Computed values

r2SCAN+rVV10 run on C12H30IN6NaO6 (No. 148) finished: volume = 8.6 Å³ per atom
DFT (r2SCAN) run on intermetallic ScCuZn2 (No. 216) (remark: metallic, and in good metals electrons carry most of the heat) finished: bulk over shear modulus = 2.39, longitudinal sound speed = 4.90 km/s, transverse sound speed = 2.54 km/s, mean sound speed = 2.84 km/s, Debye temperature = 344 K, minimum lattice thermal conductivity = 0.92 W/(m K)
DFT (r2SCAN) run on intermetallic Mg2InGa5 (No. 55) finished: unscreened plasma energy of free electrons = 8.53 eV, least unscreened plasma energy over polarisations = 8.44 eV, lowest plasmon = 13.14 eV, plasmonic quality −ε1/ε2 at 633 nm = 2.5, sunlight absorbed by an opaque piece = 11 %, daylight through a 10 nm film = 12 %
DFT (r2SCAN) run on KY2OsO6 (potassium yttrium osmium oxide) (No. 14) finished: cohesive energy with spin-orbit coupling = 5.93 eV/atom
DFT (r2SCAN) run on SrTcO3 (strontium technetium oxide) (No. 74) finished: field gradient Vzz (Sr) = -2.52 ×10²¹ V/m², field gradient's asymmetry (Sr) = 0.52, quadrupole coupling size (Sr) = 18.6 MHz, highest NQR line (Sr) = 3.03 MHz, field gradient Vzz (Tc) = 0.54 ×10²¹ V/m², field gradient's asymmetry (Tc) = 0.25
DFT (r2SCAN) run on K2TlNpO5 (potassium thallium neptunium oxide) (No. 71), 237Np Mössbauer spectrum finished: isomer shift against NpAl2 (Np) = -82 mm/s, quadrupole coupling (Np) = -97.05 mm/s, field gradient Vzz (Np) = -49.6 ×10²¹ V/m², field gradient's asymmetry (Np) = 0.03
r2SCAN+rVV10 run on RbGeCl3 (rubidium germanium chloride) (No. 11) finished: field gradient Vzz (Rb) = -1.28 ×10²¹ V/m², field gradient's asymmetry (Rb) = 0.10, quadrupole coupling size (Rb) = 4.12 MHz, highest NQR line (Rb) = 2.06 MHz, field gradient Vzz (Ge) = -11.5 ×10²¹ V/m², field gradient's asymmetry (Ge) = 0.10
DFT (r2SCAN) run on intermetallic Ba3Zn2In4 (No. 12) finished: reflectance (450 nm) = 50 %, reflectance (550 nm) = 57 %, reflectance (633 nm) = 59 %, reflectance (650 nm) = 59 %
r2SCAN shifted to the HSE06 gap run on Tl2CuPdF6 (thallium copper palladium fluoride) (No. 139) finished: refractive index at 589 nm (across c) = 2.13, refractive index at 589 nm (along c) = 2.03
r2SCAN+rVV10 run on RbCdGeP2 (No. 2) finished: mean electron mass = 0.69 electron masses
DFT (r2SCAN) run on Pu2Os3Si (plutonium osmium silicide) (No. 166) finished: states at Fermi level with spin-orbit coupling = 1.24 per eV per atom
DFT (r2SCAN) run on NiRu2Pt (Pmma) finished: sizes of spin moments (with spin-orbit coupling, Ni) = 0.40 μB
DFT (r2SCAN) run on Ca4Th3PuN8 (calcium thorium plutonium nitride) (No. 166) finished: magnetisation = 0.18 T
r2SCAN+U run on Mn4O7F (No. 1) finished: field gradient Vzz (F) = 10.5 ×10²¹ V/m², field gradient's asymmetry (F) = 0.90
DFT (r2SCAN) run on Ba10N5ClF4 (No. 166) finished: mean Bader basin volume (Ba) = 27.2 Å³, mean Bader basin volume (N) = 20.8 Å³, mean Bader basin volume (Cl) = 33.0 Å³, mean Bader basin volume (F) = 17.1 Å³
r2SCAN+rVV10 run on CsAuP (cesium gold phosphide) (No. 64) finished: nearest neighbours (P–P) = 2.25 Å, nearest neighbours (Au–P) = 2.38 Å, nearest neighbours (Cs–P) = 3.47 Å